DFT results

Compound  Symmetry  System  Theory  Remark  Result
Ba5SrTe2Se4  C2/m  -  r2SCAN+D4  doubtful: it includes the strain energy of another functional's geometry  formation energy -2.27 eV atom⁻¹
RbAgF6  R-3m  at 1.5 GPa  HSE06  -  theoretical E_gap 3.51 eV
L12 Mn3Ge  Pm-3m  -  LDA  without LO-TO splitting  highest Γ-point phonon frequency 309 1/cm
Au3TaTe4  P-43m  -  LDA  without LO-TO splitting  highest Γ-point phonon frequency 193 1/cm